Within DFT (PBEsol), LaRh3 (space group No. 166) (r²SCAN geometry) is found to have a vF (Fermi-surface average) of 2.97 ×10⁵ m/s.
The reaction Ga(CH3)3(g) + NH2* → NH(Ga(CH3)2)* + CH4(g) (exchange with a surface group; the two bonds swap partners) at a surface Al atom on otherwise H-covered AlN(0001) (H on three top atoms in four, a neighbouring Al bears H, 1.00 nm² cell) was studied in r²SCAN+rVV10 (remark: the surface rearranged as it relaxed), where its ZPE shift of the forward reaction barrier, from the adsorbed state equals -0.10 eV, its zero-point vibrational energy (ZPVE) correction to the TS energy, relative to the separated reactants equals -0.06 eV, its zero-point energy correction to the adsorption energy before reaction equals 0.04 eV and its ΔZPE of reaction (separated reactants → separated products) equals 0.00 eV.
A free-standing 0.57 nm diameter [100] nanowire of Au (space group Fm-3m) (6 atoms per repeat) was studied in r2SCAN meta-GGA, where its N_broken/N_bulk for bonds no longer than 3.5 Å in the ideal cut equals 50 % and its share of atoms with fewer nearest neighbours than in the bulk (ideal cut) equals 100 %.
Within r2SCAN meta-GGA, Cu_Ta in anosovite-type tantalum(V) nitride (occupying 8f with 6 N neighbours at an average 2.09 Å) (remark: the spin is unsure) is found to have a number of unpaired electrons in the +2 charge state of 0.0, a number of unpaired electrons in the +1 charge state of 1, a number of unpaired electrons in the -3 charge state of 1, a number of unpaired electrons in the -4 charge state of 0.0, a local magnetic moment on the Cu atom in charge state +1, within its PAW sphere of 0.41 μB and a local magnetic moment on the Cu atom in charge state -3, within its PAW sphere of 0.49 μB.
Within ωB97M-V//ωB97X-D3(BJ), the gas-phase dissociative electron attachment e⁻ + Rh(MeCp)(cod) → Rh(cod)⁻ + MeCp (cod: 1,5-cyclooctadiene) (remark: not checked against measurements; a ground state's spin is unsure) is found to have a thermochemical onset at 0 K of 3.89 eV.
Within r²SCAN-D4//PBE0-D3(BJ), the gas-phase reaction TaCl5(PMe3) → TaCl5 + PMe3 (remark: not checked against measurements) is found to have a bond dissociation enthalpy at 298 K of 128.0 kJ/mol.
Within rev-vdW-DF2, the (001) surface of Ni2Si (space group Pnma) (outer planes as cut: Si/Ni/Ni/Si at depths of 0.0/0.6/1.3/1.9 Å, axes: 5.0 × 3.7 × 7.0 Å) (remark: not checked against measurements) is found to have a surface energy (at mid-range chemical potentials) of 2.29 J m-2, a surface energy (Si-poor limit) of 2.47 J m-2 and a surface energy (Si-rich limit) of 2.10 J m-2.
the gas-phase dissociative ionization e⁻ + GeH3(NEtMe) → GeH3⁺ + NEtMe + 2 e⁻ was studied in B2GP-PLYP-D3(BJ)//ωB97X-D3(BJ) (remark: not checked against measurements), where its thermochemical onset at 0 K equals 10.93 eV.